Calculated properties

C2H6N10O2 (space group P-1), at 3 GPa
functional: HLE16
mean electron effective mass: 3.51 m_e

alpha-Zn3P2 (space group P42/nmc), -2.4% uniaxial strain along [001]
functional: DFT (r2SCAN)
mean electron effective mass: 0.17 m_e

SrSn2Se3 (space group Immm)
functional: hybrid DFT (HSE06)
formation energy: -1.00 eV/atom

strontium lead tin oxide (Sr3PbSn2O9) (space group P-3m1)
functional: hybrid DFT (HSE06)
calculated smallest direct gap: 2.248 eV

RbCdCO3H (space group P-6m2), at the lattice parameters of KCdCO3H
functional: HSE06@PBE
calculated band gap: 2.80 eV

BeCu2SiS4 (space group Aem2)
functional: DFT (r2SCAN)
formation energy: -0.74 eV/atom

alpha-sodium monouranate
functional: DFT (PBEsol)
static dielectric constant: 10.8

Hf3Co4Al (space group R-3m)
functional: v2-sregTM
density of states within about 0.2 eV of the Fermi level: 0.295 states/eV per atom
spin polarisation near the Fermi level: 91.93 %
largest spin moment on one atom: 1.098 μB

In2Pb (space group Fm-3m)
functional: DFT (LDA)
mean Fermi velocity: 7.789 10⁵ m/s
elastic constant C11: 39.73 GPa
elastic constant C12: 41.44 GPa
elastic constant C44: -0.01 GPa

scandium selenide (ScSe3) (space group Cmcm)
functional: r2SCAN+D3(BJ)
formation energy: -1.17 eV/atom

Ba2Li6In intermetallic (space group P-3m1), uniaxial strain ∥ [0001]: -3%
functional: HISS
volume: 29.5 Å³/atom

magnesium zinc oxide (MgZnO2) (space group R-3m)
functional: WC
remark: doubtful: it includes the strain energy of another functional's geometry
energy relative to the Pmmn structure: 1.31 meV/atom